Calculated properties

Mo2SbS2 [P21/m] was studied in symmetry alone (an inversion centre), where its average spin splitting at the Fermi level (r2SCAN) equals 0.000 meV. Within r2SCAN with spin-orbit coupling, TaMoS4 [Pm] is found to have an average spin splitting at the Fermi level (r2SCAN) of 125 meV. Within r2SCAN with spin-orbit coupling, PdSbPo [P213] is found to have an average spin splitting at the Fermi level (r2SCAN) of 100 meV. Within r2SCAN with spin-orbit coupling, Pt2H [Cmm2] is found to have an average spin splitting at the Fermi level (r2SCAN) of 85 meV. Within r2SCAN with spin-orbit coupling, TaSeS [R3m] is found to have an average spin splitting at the Fermi level (r2SCAN) of 204 meV. Within r2SCAN with spin-orbit coupling, 3R-TaS2 [R3m] is found to have an average spin splitting at the Fermi level (r2SCAN) of 188 meV. Within r2SCAN with spin-orbit coupling, PdPbSb [P213] is found to have an average spin splitting at the Fermi level (r2SCAN) of 61 meV. Within r2SCAN with spin-orbit coupling, Ta3W2NiSi3 [Amm2] is found to have an average spin splitting at the Fermi level (r2SCAN) of 84 meV. Within r2SCAN with spin-orbit coupling, Li3IrSi [R3m] is found to have an average spin splitting at the Fermi level (r2SCAN) of 235 meV. Within r2SCAN with spin-orbit coupling, MgRh3 [Imm2] is found to have an average spin splitting at the Fermi level (r2SCAN) of 36 meV. KBaPt6Ge2 [I4mm] was studied in r2SCAN with spin-orbit coupling, where its average spin splitting at the Fermi level (r2SCAN) equals 123 meV.